Calculated properties

Crystal, Symmetry, Functional, Result
Ni21SnB20, Pm-3m, DFT-r2SCAN, unscreened plasma energy of free electrons 2.27 eV; lowest plasmon 11.65 eV; plasmonic quality −ε1/ε2 at 633 nm 0.34; sunlight absorbed by an opaque piece 45 %; daylight through a 10 nm film 35 %; mean interband ε2 from 800 to 2500 nm 35
PdAlCr4S8, I-4m2, r²SCAN shifted to the HSE06 gap, refractive index at 589 nm (across c) 3.63; refractive index at 589 nm (along c) 3.75
TaZn2In, P4/mmm, DFT-r2SCAN, volume 16.5 Å³/atom
Zr4MoAl3, P4/mmm, DFT-r2SCAN, plasma frequency 2.17 eV; rms Fermi velocity 2.48 ×10⁵ m/s; resistivity times mean free path 28.7 ×10⁻¹⁶ Ω m²; lowest plasma frequency 1.45 eV; highest plasma frequency 2.45 eV; resistivity times mean free path along best axis 22.3 ×10⁻¹⁶ Ω m²
Pd2Pt3Zn, Fddd, DFT-r2SCAN, colour CIELAB (L*) 86; colour CIELAB (a*) 1; colour CIELAB (b*) 4; colour CIELAB (C*) 4
BaAsTeO6, P312, DFT-r2SCAN, mean Bader basin volume (Ba) 26.2 Å³; mean Bader basin volume (As) 6.2 Å³; mean Bader basin volume (Te) 12.0 Å³; mean Bader basin volume (O) 15.5 Å³
C12H22BN, P2_1, r²SCAN+rVV10, energy of formation -0.13 eV/atom
Sc2ZrGaO, P4/mmm, DFT-r2SCAN, "electrons per atom (filled shells, Sc 3d) 1.8; band centre from the Fermi level (filled shells, Sc 3d) -2.28 eV; electrons per atom (filled shells, Zr 4d) 3.1; band centre from the Fermi level (filled shells, Zr 4d) -2.03 eV; electrons per atom (filled shells, Ga 4s) 1.2; band centre from the Fermi level (filled shells, Ga 4s) -6.95 eV"
K2Np3VO12, C2/m, DFT-r2SCAN, net moment 0.11 μB/atom
C8H2O3Cl2, C2/c, r²SCAN+rVV10, calculated band gap 2.74 eV
C14H13N2O6V, P-1, r²SCAN+rVV10, volume 9.5 Å³/atom
Zr2NbIr9, P4/mmm, DFT-r2SCAN, resistivity times mean free path along worst axis 11.5 ×10⁻¹⁶ Ω m²
Li5PuO5, C2/m, r²SCAN+U, mean Bader basin volume (Li) 3.4 Å³; mean Bader basin volume (Pu) 14.3 Å³; mean Bader basin volume (O) 17.6 Å³
C9H11Cl3N2O5, P-1, r²SCAN+rVV10, hole mass (at 2° from a) 2.0 m_e; hole mass (at 13° from the normal to the ab plane) 14 m_e
La2Ni3AlSn4, P-4m2, DFT-r2SCAN, interband ε2 (3 eV) 14; interband ε2 (5 eV) 9.4
BaCaSc2F10, I4/mmm, DFT-r2SCAN, bulk modulus 107 GPa